DFT results

| Formula | Method | Remark | Result |
|---|---|---|---|
| non-crystalline GePTe (atomic ratio Ge:P:Te = 18:7:75) | r²SCAN+rVV10 | a learned potential made the glass | density 5.364 g/cm³; Young's modulus 20.1 GPa; mean coordination 2.55; mean bond length 2.686 Å; formation energy 0.0936 eV/atom |
| non-crystalline Al12.8La10.4Ba8.4Zr8.4O60 | r²SCAN | a learned potential made the glass | static dielectric constant 17.8 |
| amorphous Ge30S41Se29 | r²SCAN+rVV10 | a learned potential made the glass | density 3.244 g/cm³; Young's modulus 13.5 GPa; mean coordination 2.60; mean bond length 2.287 Å; formation energy -0.226 eV/atom |
| amorphous Si74Zn26 oxide | r²SCAN with HSE06's shift | a learned potential made the glass | theoretical Tauc gap 5.10 eV; refractive index at 633 nm 1.540 |
| non-crystalline Al–Si–Y–O–N (27.1 at.% Al, 8 at.% Si, 4.8 at.% Y, 52.9 at.% O and 7.2 at.% N) | r²SCAN | a learned potential made the glass | static dielectric constant 9.44 |
| non-crystalline GeSbSe (atomic ratio Ge:Sb:Se = 45:22:33) | r²SCAN with HSE06's shift | a learned potential made the glass | refractive index at 1550 nm 4.424 |
| non-crystalline AsSbSeS (atomic ratio As:Sb:Se:S = 35:25:16:24) | r²SCAN with HSE06's shift | a learned potential made the glass | refractive index at 1550 nm 3.318 |
| amorphous B64N36 at 2.437 g/cm³ | r²SCAN | a learned potential made the glass | static dielectric constant 11.1 |
| amorphous Al56Ti29Sc15 oxide | r²SCAN+rVV10 | a learned potential made the glass | density 3.506 g/cm³; Young's modulus 141 GPa; mean coordination of the cations 5.07; mean bond length 1.900 Å; formation energy -3.33 eV/atom |
| non-crystalline Al–Hf–O–N (24.4 at.% Al, 14.9 at.% Hf, 49.2 at.% O and 11.5 at.% N) | r²SCAN+rVV10 | a learned potential made the glass | density 6.092 g/cm³; Young's modulus 159 GPa; mean coordination of the cations 5.09; mean bond length 1.961 Å; formation energy -3.01 eV/atom |
| amorphous Al82Zr18 oxynitride with 33% N | r²SCAN with HSE06's shift | a learned potential made the glass | theoretical Tauc gap 4.10 eV; refractive index at 633 nm 1.970 |
| amorphous In68W17Zn15 oxide | r²SCAN | a learned potential made the glass | static dielectric constant 16.6 |
| non-crystalline Si31.6B2O66.3 | r²SCAN | a learned potential made the glass | static dielectric constant 3.73 |
| non-crystalline Al12.3Zn11.9In9.8Si7O59 | r²SCAN with HSE06's shift | a learned potential made the glass | refractive index at 633 nm 1.797 |
| amorphous As35Ge31Se34 | r²SCAN+rVV10 | a learned potential made the glass | density 4.719 g/cm³; Young's modulus 29.7 GPa; mean coordination 2.98; mean bond length 2.456 Å; formation energy -0.0338 eV/atom |
| non-crystalline Bi7.3Si3.5Te23.8O65.5 | r²SCAN+rVV10 | a learned potential made the glass | density 5.928 g/cm³; Young's modulus 41.5 GPa; mean coordination of the cations 4.43; mean bond length 2.053 Å; formation energy -1.34 eV/atom |
| amorphous Al48Si47Ti5 oxide | HSE | a learned potential made the glass | theoretical gap with tail states 4.99 eV |
| non-crystalline La25.1Zr6.9Al6.6O61.4 | r²SCAN+rVV10 | a learned potential made the glass | density 5.710 g/cm³; Young's modulus 88.4 GPa; mean coordination of the cations 6.17; mean bond length 2.334 Å; formation energy -3.64 eV/atom |
| non-crystalline B7C3 (density 2.529 g/cm³) | r²SCAN+rVV10 | a learned potential made the glass | Young's modulus 391 GPa; mean coordination 4.96; mean bond length 1.711 Å; formation energy 0.280 eV/atom; pressure -1.2 GPa |
| non-crystalline GeSiTe (atomic ratio Ge:Si:Te = 27:42:31) | r²SCAN with HSE06's shift | a learned potential made the glass; this method failed a lab check: Tauc gap, between like materials | theoretical Tauc gap 0.632 eV |
| amorphous La47Ti20Nb17Ge16 oxide | r²SCAN with HSE06's shift | a learned potential made the glass | theoretical Tauc gap 4.71 eV; refractive index at 633 nm 2.039 |
| non-crystalline Sn20.9Zn18.6O60.5 | r²SCAN+rVV10 | a learned potential made the glass | density 6.201 g/cm³; Young's modulus 110 GPa; mean coordination of the cations 5.16; mean bond length 2.037 Å; formation energy -1.69 eV/atom |
| non-crystalline Zn29.8Sn10.9In3.1O56.2 | r²SCAN+rVV10 | a learned potential made the glass | density 6.062 g/cm³; Young's modulus 102 GPa; mean coordination of the cations 4.78; mean bond length 2.028 Å; formation energy -1.65 eV/atom |
| amorphous W62Ta26Al12 | r²SCAN | a learned potential made the glass | density 16.21 g/cm³; mean coordination 12.6; mean bond length 2.895 Å; formation energy 0.249 eV/atom |